Calculated properties

| Compound | Symmetry | System | Functional | Mean distance to the nearest neighbour [Å] | Mean distance from the W site to its first shell of neighbours [Å] |
|---|---|---|---|---|---|
| tungsten nitride WN | P6̄2m, hexagonal | lattice fixed to that of TaN | DFT-r2SCAN | 2.052 | 2.140 |